Simulation summary

Calculations on the (Mg_Si–Mg_Si) defect complex in 4H-SiC (4H polytype, charge +1, spin 5/2, on the hexagonal site of Si and the quasi-cubic site of Si, about Cs symmetry, nucleus: C with 3 Si at 1.86 Å and 1 Mg at 2.13 Å, 3.48 Å from the atom with the most spin, mean of 2 alike) with r2SCAN on HSE06 geometries (remark: in a test radical the isotropic part was over 25% off the all-electron value) yield an isotropic ¹³C hyperfine coupling a of 14.0 MHz and an axial ¹³C hyperfine coupling b (A∥ = a + 2b) of 8.96 MHz.

Calculations on the (Mg_C–Sn_C) defect complex in diamond (C) (charge +2, spin 1, about C3v symmetry, nucleus: C with 4 C at 1.52 to 1.55 Å, 2.37 Å from the atom with the most spin, mean of 6 alike) with PBEsol on HSE06 geometries (remark: probably depends on the cell's size) yield an isotropic ¹³C hyperfine coupling a of 3.27 MHz, an axial ¹³C hyperfine coupling b (A∥ = a + 2b) of 1.51 MHz and a net spin on the atom (in its Voronoi cell) of 0.021 electrons.